rev-vdW-DF2 gives BHF(ads) on Mo(110) a shortest B-Mo distance (adsorbate B, surface Mo) of 2.18 Å, a shortest H-Mo distance (adsorbate H, surface Mo) of 1.83 Å, a B–H bond length in the adsorbate of 1.35 Å and a B–F bond length in the adsorbate of 1.35 Å.